First-principles data

compound & symmetry & case & observed & functional & remark & result \\
\hline
cobalt monophosphide & - & (100)-oriented film, around 8 Å in thickness & - & rSCAN & - & near-Fermi-level density of states (DOS, window half-width ≈ 0.2 eV) 0.559 states/eV per atom \\
nickel monosilicide & Pmmn, orthorhombic & - & NiSi (Pnma): formation enthalpy -89.6 kJ/mol (298 K) & DFT (PBE) & doubtful: it includes the strain energy of another functional's geometry & formation energy from the elements -0.44 eV per atom \\
4H-germanium & - & (0001) facet, H-capped slab of thickness 6.7 Å & - & DFT (PBEsol) & - & CBM depth below vacuum 3.82 eV \\
HfPtS$_{4}$ & P2/m, monoclinic & freestanding sheet, 3-layer slab & - & HSE06 hybrid DFT & doubtful: the cells may differ in a second way, such as a distortion that only some of them made, so their differences needn't come from the stated change & calculated electronic band gap 1.54 eV \\
YCI & - & neutral yttrium antisite on the iodine site in a sheet, 24-atom host supercell, chemical potentials taken from the elemental phases & - & SevenNet-l3i5 (machine-learned potential) & - & E$_{f}$ 3.26 eV \\
cesium magnesium chloride & P6$_{3}$/mmc, hexagonal & - & - & DFT (PBEsol) & - & formation energy from the elements -2.03 eV per atom \\
FeB-type titanium monosilicide & Pnma, orthorhombic & neutral missing titanium atom, supercell of 32 atoms & - & r2SCAN meta-GGA & - & near-Fermi-level density of states (DOS, window half-width ≈ 0.4 eV) 0.455 states/eV per atom \\
Ca$_{3}$Cu$_{2}$O$_{4}$Cl$_{2}$ & I4/mmm, tetragonal & neutral missing oxygen atom, supercell of 44 atoms & - & r2SCAN meta-GGA & - & maximum host-atom displacement Δr$_{max}$ 0.152 angstrom \\